Computed values

| formula | system | functional | remark | ΔE w.r.t. AbBcBbA BcCaCcB stacking [meV per unit cell] | interlayer separation measured between the facing planes of atoms [Å] | change in electrostatic potential from the bottom vacuum to the top vacuum [mV] |
|---|---|---|---|---|---|---|
| bilayer of MoSiGeN4 (N-Si-N-Mo-N-Ge-N from the bottom) midway between AbBcBbA BcCaCcB and AbBcBbA CaAbAaC stacking | sites lettered from the bottom, anions in capitals | rev-vdW-DF2 | not checked against measurements | 9.86 | 3.031 | -1064.8 |